Calculated properties

| crystal | symmetry | method | result |
|---|---|---|---|
| C26H42Si2 | P-1 | r2SCAN+rVV10 | electron DOS mass m_de 7.4 m₀; conduction band effective density of states N_c at 300 K 5e+20 cm^-3; E_CB2 − E_CB1 0.00 eV; effective mass (holes) 5.9 m₀; m_dh* 7.5 m₀; effective density of states in the valence band at 300 K 5.2e+20 cm^-3 |
| In2AuEu | Cmcm | DFT (r2SCAN) | optical absorption per unit volume of a small spherical particle in water between 400 and 700 nm 14 μm²/μm³; optical absorption per unit volume of a small spherical particle in water between 700 and 1350 nm 5.3 μm²/μm³ |
| In2ZnSc | Cmcm | DFT (r2SCAN) | optical absorption per unit volume of a small spherical particle in water between 400 and 700 nm 14 μm²/μm³; optical absorption per unit volume of a small spherical particle in water between 700 and 1350 nm 3.4 μm²/μm³ |
| Y3Ga5 | Cmcm | DFT (r2SCAN) | nearest-neighbour Ga–Ga distance 2.63 Å; d_NN(Y–Ga) 2.90 Å |
| In2MgGeO6 | R3 | DFT (r2SCAN) | hydrostatic pressure coefficient of the energy gap 38.5 meV/GPa; computed bandgap volume deformation potential α_V -6.18 eV; computed logarithmic volume derivative of the minimum direct bandgap -6.05 eV; bulk modulus 161 GPa |
| PdLa3Ge3 | C2/m | DFT (r2SCAN) | average net Bader charge per La atom 1.40 e; average net Bader charge per Pd atom -0.94 e; average net Bader charge per Ge atom -1.09 e |
| C20H20Cu5N6O14 | P-1 | r2SCAN+rVV10 shifted to the HSE06 gap | threshold energy for direct absorption of 1 per micrometer 3.92 eV; computed E_onset − E_g 0.08 eV; threshold energy for direct absorption of 10 per micrometer 3.97 eV; direct absorption coefficient at 589 nm 0.00 per μm; ideal solar cell efficiency for a 0.5 μm thick absorber with direct absorption only 0.1 % |
| PtNi3Hf4 | Pmm2 | DFT (r2SCAN) | unscreened Drude plasma frequency ħω_p 3.62 eV; minimum unscreened plasma energy over polarizations 3.18 eV; lowest plasmon energy 15.05 eV; LSPR quality factor −ε′/ε″ (λ = 633 nm) 0.08; fraction of incident sunlight absorbed by an opaque specimen 41 %; daylight transmittance of a 10 nm film 25 % |
| Fe2(C2O4)(HPO4)2·4H2O | P21/c | r2SCAN+U+rVV10 | hole mass 12° off [101] 19 m₀; hole effective mass along b 25 m₀ |
| Sc6As2PTe3 | C2/m | DFT (r2SCAN) | N(E_F) including spin-orbit coupling 0.42 per eV per atom |
| InV4Nb | F-43m | DFT (r2SCAN) | unscreened Drude plasma frequency ħω_p 3.37 eV; lowest plasmon energy 18.66 eV; LSPR quality factor −ε′/ε″ (λ = 633 nm) 0.10; fraction of incident sunlight absorbed by an opaque specimen 36 %; daylight transmittance of a 10 nm film 19 %; average interband contribution to Im(ε) in the 800–2500 nm range 60 |
| In8AuY2 | P4/mmm | DFT (r2SCAN) | interband ε_2 at 3 eV 12; interband ε_2 at 5 eV 4.4 |